r²SCAN ΔSCF on r²SCAN+rVV10 geometries predicts that an O atom (in O2; bonded to O, and to Ge of the surface; one of 2 alike) of reacted O2 (inserted into a surface Ge-Ge bond) on Ge(100)-(2×1), with one H on each dimer atom (coverage 0.78 per nm²) (remark: other products may be lower; less sure, as electrons probably drifted into a level that the hole pulls down) has a core-level O 1s binding energy (from the vacuum level of the adsorbate-free surface, calibrated to one measured line) of 535.88 eV. HSE06 ΔSCF on r²SCAN+rVV10 geometries predicts that a surface O atom (bonded to 2 Hf, and to B of the adsorbate; accepting an H bond from O; 0.1 Å below the adsorbate-free surface's top heavy atom) beside intact adsorbed BF3 on hydroxylated monoclinic HfO2(001), with 7.6 bridging OH per nm² (coverage 0.95 per nm²) (remark: its lab check passed, but had no case like this) has a core-level O 1s binding energy (from the vacuum level of the adsorbate-free surface, calibrated to one measured line) of 536.41 eV and a core-level O 1s binding-energy shift (relative to the substrate's own line) of 1.10 eV.